First-principles data

Within r2SCAN, a (120)-oriented surface of CsBaVO4 (P212121) is found to have a surface energy of 0.45 J/m2. HfGeSe3 (Pnma) was studied in r2SCAN+rVV10, where its shear modulus equals 16 GPa and its Young's modulus equals 40 GPa.